GaAl7N7As (Pm), neutral aluminum interstitial (Al_i), 32-atom cell, μi = μi(pure element) by DFT-LDA (remark: doubtful: it includes the strain energy of another functional's geometry) → formation energy 4.71 eV